Simulation summary

Compound & Space group & Case & Theory & Remark & Substitutional energy [eV] \\
\hline
CaOF & C2/m & Cl substituting for O, 1 in 8 & DFT-r2SCAN & - & 1.68 \\
ZrAu$_{2}$Al & Fm$\bar{3}$m & Nb replacing Zr (NbZr), site fraction 1/8 & PET-OMAD-S (machine-learned potential) & - & 1.70 \\
YScN$_{2}$ & C2 & C replacing N (CN) (site 1 of 3), site fraction 1/24 & DFT-PBEsol & - & 4.10 \\
In2Al2PSb3 & Pm & Si substituting for Sb (site 1 of 3), 1 in 12 & AM05 & doubtful: it includes the strain energy of another functional's geometry & 0.67 \\
RhGa4Al & I4/mcm & Si substituting for Al, 1 in 4 & optB88-vdW & doubtful: it includes the strain energy of another functional's geometry & 0.82 \\
Mn3Al10 & P63/mmc & Re substituting for Mn, 1 in 6 & DFT-HSE06 & doubtful: it includes the strain energy of another functional's geometry & -1.58 \\
rubidium metaphosphate & P2₁/c, #14 & potassium substituting for rubidium, 1 in 8 & DFT (LDA) & doubtful: it includes the strain energy of another functional's geometry & 0.00 \\
ε-FeSi-type nickel monosilicide & - & Hf replacing Ni (HfNi), site fraction 1/16 & DFT-HSE06 & - & 0.81 \\
Zr$_{3}$CN$_{2}$ & P$\bar{6}$m2 & P replacing N (PN) (site 1 of 2), site fraction 1/12 & DFT-HSE06 & - & 2.71 \\
AuNiBi & F$\bar{4}$3m & Ag replacing Ni (AgNi), site fraction 1/8 & DFT-PBEsol & - & 0.37 \\
CrFeRh$_{14}$ & P4/mmm & Ru replacing Rh (RuRh) (site 2 of 5), site fraction 1/28 & DFT-r2SCAN & - & 0.07 \\
TiIr$_{2}$Al & I4/mmm & Ru replacing Ir (RuIr), site fraction 1/16 & DFT-r2SCAN & - & 0.29 \\